First-principles data

1. Fe5CoTe6 [#164]: MACE-MPA-0 (machine-learned potential) formation energy from the elements 0.03 eV atom⁻¹
2. PtNiS2 [Pmmm]: PBEsol volume per atom 16.7 Å^3/atom